First-principles data

With r²SCAN+rVV10, we obtain for sodium scandium selenide (NaScSe₂) (space group R3̄m) an average volume per atom of 22.6 Å³ per atom.
Calculations on Fe₅Ir₇ intermetallic (space group Cmmm) with r2SCAN meta-GGA yield a magnetic moment per atom of 0.18 μB/atom.
With r2SCAN meta-GGA, we obtain for Mg₂GeN₂ (110) (space group P4₂/mbc) a surface energy γ of 0.92 J/m².
Calculations on Ni₁₆Ti₇SbO₃₂ (space group P4̄3m) with HSE06 hybrid DFT yield an E_form of -2.11 eV atom⁻¹.
In experiments on ZnGa2S4 (I-4), the density is 3.8 g/cm³ (defect chalcopyrite, structure uncertain). Calculations on defect chalcopyrite ZnGa₂S₄ with r²SCAN+rVV10 yield a density of 3.84 g/cc, an E_hull (compound itself excluded from the hull) of -32 meV atom⁻¹ and a cohesive energy per atom of 3.74 eV atom⁻¹.
Calculations on scandium zirconium oxide (Sc₃ZrO) (space group Cm) with DFT (PBEsol) yield a shear elastic modulus of 48 GPa and a Young's modulus of elasticity of 123 GPa.
Calculations on Na₂SnBi intermetallic (space group P4/mmm) (element: Na) with r²SCAN, with a core hole yield an average Na 1s core-electron binding energy (CEBE) in the core-hole approach of 1071.71 eV and a largest Na 1s core-level shift between any two sites of 0.00 eV.
With r²SCAN+rVV10, we obtain for a (112̄0) slab of YCu₂Ga₃ intermetallic (space group P6/mmm) a work function φ of 4.42 eV.
With r2SCAN meta-GGA, we obtain for Th(SeO₃)(SeO₄) (space group P2₁/c) a hole polaron level above the VBM of 2.30 eV and a self-trapped hole (STH) binding energy of 0.72 eV.
Calculations on a (112̄1) slab of lanthanum rhodium germanide (LaRh₃Ge₂) (space group P6/mmm) with r²SCAN+rVV10 yield a work function φ of 4.25 eV.
Calculations on the (201) surface of Nb3Ge2 (space group P4/mbm) with r2SCAN meta-GGA yield a work function φ of 4.45 eV.
As measured, AgNbO3 (phase not stated) has a density of 6.8 g/cm³ (theoretical (X-ray) density). Calculations on silver niobium oxide (AgNbO₃) (space group C2/m) with r2SCAN meta-GGA yield a density of 5.80 g/cc, an E_hull (compound itself excluded from the hull) of -19 meV atom⁻¹ and a cohesive energy per atom of 5.66 eV atom⁻¹.